First-principles data

When a surface Ni atom (bonded to 6 Al and 3 Ni, and to N of the adsorbate; 0.1 Å below the adsorbate-free surface's top heavy atom; one of 2 alike) beside adsorbed atomic N on pristine NiAl(110) (adsorbate coverage of 1.08 per nm²) is calculated with r²SCAN+rVV10 (remark: a bond of the surface opens), the smallest bonded Ni–Al distance is 2.31 Å, the longest Ni–Al bond is 2.65 Å, the shortest Ni–Ni bond is 2.53 Å, the longest Ni–Ni bond is 2.86 Å and the nickel–nitrogen bond distance to the adsorbate is 1.86 Å.